Calculated properties

Ti2NbC3 [Pnma]; r2SCAN; colour CIELAB (L*) 70; colour CIELAB (a*) -2; colour CIELAB (b*) -5; colour CIELAB (C*) 5